Calculations on a (001)-oriented surface of RuAl12 [Im-3] (slab thickness = 3.7 Å) with r2SCAN (remark: doubtful) yield a density of states within about 0.2 eV of the Fermi level of 0.422 states/eV per atom.
With r2SCAN, we obtain for a lutetium-on-scandium substitution in ScRhAu2 [P4/mmm] (1 out of 8) a substitution energy of -0.08 eV.